Calculated properties

## HgSeSnTe (Pm)
DFT (LDA) results
frequency of the lowest Γ-point optical mode (negative values denote imaginary frequencies): 33.08 cm-1

## In3NPAs (Imm2)
DFT-PBEsol results
frequency of the lowest Γ-point optical mode (negative values denote imaginary frequencies): 45.39 cm-1

## copper indium scandium oxide Cu2InScO4 (P-3m1)
DFT-PBEsol results
frequency of the lowest Γ-point optical mode (negative values denote imaginary frequencies): 43.40 cm-1

## GeSi2Sn (Pm), +1.5% equibiaxial strain in (010)
PET-MAD-S 1.6 (machine-learned potential) results
frequency of the lowest Γ-point optical mode (negative values denote imaginary frequencies): 48.96 cm-1

## LaO7Si2Y (C2)
DFT-PBEsol results
frequency of the lowest Γ-point optical mode (negative values denote imaginary frequencies): 67.03 cm-1

## InSbSe3 (R3m), -1.5% equibiaxial strain in (0001)
r²SCAN+D3(BJ) results
frequency of the lowest Γ-point optical mode (negative values denote imaginary frequencies): 43.65 cm-1

## Al2V3Mo3 intermetallic (Pmm2)
PET-OMat-S (machine-learned potential) results
frequency of the lowest Γ-point optical mode (negative values denote imaginary frequencies): 102.8 cm-1

## In2GaSb2As (Cm)
revPBE+D3(BJ) results
remark: doubtful: the pseudopotential, basis or grid may have caused an error
frequency of the lowest Γ-point optical mode (negative values denote imaginary frequencies): 40.18 cm-1

## SeTeZn2 (P3m1)
SevenNet-0 (machine-learned potential) results
frequency of the lowest Γ-point optical mode (negative values denote imaginary frequencies): 44.05 cm-1

## lutetium orthoaluminate (LuAlO3) (I4/mcm)
SevenNet-0 (machine-learned potential) results
frequency of the lowest Γ-point optical mode (negative values denote imaginary frequencies): -196.8 cm-1

## sodium germanide NaGe2 (P-3m1)
WC results
frequency of the lowest Γ-point optical mode (negative values denote imaginary frequencies): 113.5 cm-1

## mercury zinc selenide HgZnSe2 (P3m1)
PET-OMat-S (machine-learned potential) results
frequency of the lowest Γ-point optical mode (negative values denote imaginary frequencies): 32.68 cm-1